First-principles data

[r²SCAN] BaScPd in P4/nmm: elastic tensor component C11 = 37.4 GPa, elastic tensor component C12 = 31.4 GPa, elastic tensor component C13 = 9.8 GPa, elastic tensor component C33 = 11.4 GPa, elastic tensor component C44 = 6.2 GPa, elastic tensor component C66 = 10.6 GPa
[r²SCAN] CaIrCuGe₂ in I-4m2: elastic tensor component C11 = 169 GPa, elastic tensor component C12 = 57.4 GPa, elastic tensor component C13 = 82.1 GPa, elastic tensor component C33 = 161 GPa, elastic tensor component C44 = 49.7 GPa, elastic tensor component C66 = 15.1 GPa
[r²SCAN] LiGe₂N₃ in Cmc2₁: elastic tensor component C11 = 271 GPa, elastic tensor component C12 = 74.2 GPa, elastic tensor component C13 = 66.2 GPa, elastic tensor component C22 = 249 GPa, elastic tensor component C23 = 54.6 GPa, elastic tensor component C33 = 317 GPa
[r2SCAN+rVV10] NiPd2Se6 in C2/m: elastic tensor component C11 = 39.2 GPa, elastic tensor component C12 = 19.4 GPa, elastic tensor component C13 = 20.1 GPa, elastic tensor component C22 = 118 GPa, elastic tensor component C23 = 49.8 GPa, elastic tensor component C33 = 119 GPa
[r2SCAN+rVV10] Ba₃La₃MgTe₈ in R-3m: elastic tensor component C11 = 63.7 GPa, elastic tensor component C12 = 22.2 GPa, elastic tensor component C13 = 30.5 GPa, elastic tensor component C33 = 56.9 GPa, elastic tensor component C44 = 29.8 GPa, elastic tensor component C14 = -13.9 GPa
[r²SCAN] Sc₂MgRh₄Ga in P4/mmm: elastic tensor component C11 = 259 GPa, elastic tensor component C12 = 110 GPa, elastic tensor component C13 = 108 GPa, elastic tensor component C33 = 258 GPa, elastic tensor component C44 = 74.0 GPa, elastic tensor component C66 = 75.5 GPa
[r²SCAN] MgZrN2 in Pnma: elastic tensor component C44 = 132 GPa, elastic tensor component C55 = 36.1 GPa, elastic tensor component C66 = 127 GPa
[r2SCAN+rVV10] scandium oxyiodide (ScOI) in C2/m: elastic tensor component C46 = -3.1 GPa
[r²SCAN] LaNi5Zn7 in Imm2: elastic tensor component C44 = 20.1 GPa, elastic tensor component C55 = 30.2 GPa, elastic tensor component C66 = 46.7 GPa
[r²SCAN] Ni7Cu4Zn in P-1: elastic tensor component C44 = 66.1 GPa, elastic tensor component C55 = 65.1 GPa, elastic tensor component C66 = 90.9 GPa, elastic tensor component C14 = 1.5 GPa, elastic tensor component C15 = 36.1 GPa, elastic tensor component C16 = -1.3 GPa
[r²SCAN] Ca₂MnRh₂ in Immm: elastic tensor component C11 = 126 GPa, elastic tensor component C12 = 82.3 GPa, elastic tensor component C13 = 45.2 GPa, elastic tensor component C22 = 142 GPa, elastic tensor component C23 = 42.9 GPa, elastic tensor component C33 = 111 GPa
[r2SCAN+rVV10] Ba₈AgN₂ in C2/m: elastic tensor component C11 = 10.3 GPa, elastic tensor component C12 = 7.2 GPa, elastic tensor component C13 = 5.2 GPa, elastic tensor component C22 = 9.0 GPa, elastic tensor component C23 = 5.9 GPa, elastic tensor component C33 = 11.8 GPa
[r²SCAN] NiAuSe₄ in P2/m: elastic tensor component C46 = 9.5 GPa
[r2SCAN+U] rhodonite (CaMn₄Si₅O₁₅): elastic tensor component C45 = -6.8 GPa, elastic tensor component C46 = -6.7 GPa, elastic tensor component C56 = 5.2 GPa
[r2SCAN+rVV10] Ba₆RhAu in C2/m: elastic tensor component C46 = -1.2 GPa
[r²SCAN] Y6Si2TeS3 in C2/m: elastic tensor component C46 = -10.5 GPa